Simulation summary

DFT-PBEsol run on Ir (Fm-3m), step along [1-12] on the (110) surface, unreconstructed, one layer high, from the vicinal (13 11 -1) surface with terraces 13.3 Å wide finished: reduction in step energy per period due to relaxation = 121 meV, number of extra broken bonds per step period relative to the terraces (3.25 Å cutoff) = 1, translational period parallel to the ledge = 4.70 angstrom, ledge height = 1.36 angstrom
DFT-PBEsol run on Co (Fm-3m), open step along [11-2] on the (111) surface, unreconstructed, one layer high, from the vicinal (243) surface with terraces 7.3 Å wide finished: reduction in step energy per period due to relaxation = 63 meV, number of extra broken bonds per step period relative to the terraces (2.94 Å cutoff) = 4, translational period parallel to the ledge = 4.24 angstrom, ledge height = 2.00 angstrom